DFT results

AgLa2Si3(11-20) slab [P-6m2], 4.2-Å-thick slab by r2SCAN => density of states N(E) averaged over approximately EF ± 0.2 eV 0.476 states/eV per atom
Nb4Ta3(1 1 0) slab [I4/mmm], 4.6-Å-thick slab by HSE06 (remark: doubtful) => density of states N(E) averaged over approximately EF ± 0.2 eV 1.042 states/eV per atom
HgTl [Pm-3m] by optB86b-vdW => density of states N(E) averaged over approximately EF ± 0.2 eV 0.523 states/eV per atom, average vF 10.98 10⁵ m/s
MnBa2O4 [I4/mmm] by r2SCAN (remark: not the ground state) => density of states N(E) averaged over approximately EF ± 0.2 eV 0.141 states/eV per atom, spin polarization near EF 67.17 %, largest local magnetic moment (spin contribution) 2.627 μ_B
PtAg2Cu4 [R3m] by N12 => density of states N(E) averaged over approximately EF ± 0.2 eV 0.309 states/eV per atom
SnNiRhHf(1 1 0) slab [F-43m], 6.7-Å-thick slab by r²SCAN+rVV10 => density of states N(E) averaged over approximately EF ± 0.2 eV 0.617 states/eV per atom
NiPd2VGe2(0 0 1) slab [P-4m2], 6.6-Å-thick slab by HSE06 => density of states N(E) averaged over approximately EF ± 0.2 eV 0.252 states/eV per atom, spin polarization near EF -32.68 %, largest local magnetic moment (spin contribution) 1.975 μ_B
CoPdAu2Sn4 [C2/m] by TASK => density of states N(E) averaged over approximately EF ± 0.2 eV 0.455 states/eV per atom
Ga2Mg(1 1 0) slab [I4/mmm], 8.6-Å-thick slab by PBEsol+D3(BJ) => density of states N(E) averaged over approximately EF ± 0.2 eV 0.395 states/eV per atom
Rh3NbTi2(1 1 0) slab [P4/mmm], 8.2-Å-thick slab by rMS-RPBEl => density of states N(E) averaged over approximately EF ± 0.2 eV 0.826 states/eV per atom
RhMn3, film, in (111) orientation,, ca. 8 Å thick by HSE06 => density of states N(E) averaged over approximately EF ± 0.2 eV 0.762 states/eV per atom
AlAg2La8(1 1 0) slab [C2/m], 9.8-Å-thick slab by r2SCAN => density of states N(E) averaged over approximately EF ± 0.2 eV 1.236 states/eV per atom
RuLaNAs(1 0 0) slab [P4/nmm], 6.1-Å-thick slab by HSEsol => density of states N(E) averaged over approximately EF ± 0.2 eV 0.311 states/eV per atom
Pd5Ir(11-20) slab [P-6m2], 5.5-Å-thick slab by r²SCAN+SOC => density of states N(E) averaged over approximately EF ± 0.2 eV 1.783 states/eV per atom
SrIr2In2 [I4/mmm] by r2SCAN => density of states N(E) averaged over approximately EF ± 0.2 eV 0.430 states/eV per atom
Sn4Cu(1 0 1) slab [P4/nbm], 4.3-Å-thick slab by HSEsol => density of states N(E) averaged over approximately EF ± 0.2 eV 0.351 states/eV per atom
Ti2NbC2N [I4mm], (100) surface, 9.2 Å film by r2SCAN => density of states N(E) averaged over approximately EF ± 0.2 eV 0.367 states/eV per atom
Fe2Co [I4/mmm] by HSE06 => density of states N(E) averaged over approximately EF ± 0.2 eV 0.249 states/eV per atom, spin polarization near EF -15.61 %, largest local magnetic moment (spin contribution) 3.135 μ_B
In2Hf5(1 0 0) slab [C2/m], 12.6-Å-thick slab by HSE12s => density of states N(E) averaged over approximately EF ± 0.2 eV 0.875 states/eV per atom
B19 IrW(0 0 1) slab [Pmma], 4.8-Å-thick slab by LDA (VWN) => density of states N(E) averaged over approximately EF ± 0.2 eV 0.956 states/eV per atom
Al3RhLa3Ge2(10-10) slab [P-62m], 6.2-Å-thick slab by HSE06 (remark: doubtful) => density of states N(E) averaged over approximately EF ± 0.2 eV 0.462 states/eV per atom
NiIrY2 [P21/m] by TM => density of states N(E) averaged over approximately EF ± 0.2 eV 0.617 states/eV per atom
AuMoV2(1 1 0) slab [P4/mmm], 11.0-Å-thick slab by HISS => density of states N(E) averaged over approximately EF ± 0.2 eV 0.795 states/eV per atom
Ni3AgSn2Bi [Cm], (010) surface, 6.3 Å film by r2SCAN => density of states N(E) averaged over approximately EF ± 0.2 eV 0.653 states/eV per atom